DFT results

a hexagonal Au3Ag3Ga(0001) slab (space group P6_3/m) (11.8 Å thick film) was studied in r2SCAN, where its density of states within about 0.2 eV of the Fermi level equals 0.311 states/eV per atom.

Pd substituting for Cu in Ti3WCu2 (space group P4/mmm) (25% Pd) was studied in PBEsol, where its density of states within about 0.4 eV of the Fermi level equals 1.072 states/eV per atom.